monoclinic O2Zr (P2_1/c), (V(O)–Al(Zr)) defect complex, charge +2, spin 1/2, on the O site with 3 Zr at a mean 2.09 Å, about C1 symmetry, nucleus: Zr with 7 O at 2.04 to 2.28 Å, 4.73 Å from the atom with the most spin; HSE06; ⁹¹Zr nuclear quadrupole coupling constant (NQCC) -27.1 MHz; η_EFG 0.09; atomic spin population (Voronoi partitioning) 0.002 electrons; integrated s spin density inside the atomic PAW sphere 0.001 electrons; integrated p spin density inside the atomic PAW sphere 0.001 electrons; atomic d spin population ρd (PAW sphere) 0.001 electrons
HfO4Zr (Pc), (H(i)–Y(Zr)) defect complex, polar orthorhombic phase, Hf and Zr in alternate (001) planes, charge -1, spin 1/2, about C1 symmetry, nucleus: Zr with 7 O at 2.04 to 2.31 Å, 3.55 Å from the atom with the most spin; DD-PBE0 on HSE06 geometries (remark: not checked against measurements; this charge is never the stable one); ⁹¹Zr nuclear quadrupole coupling constant (NQCC) 21.5 MHz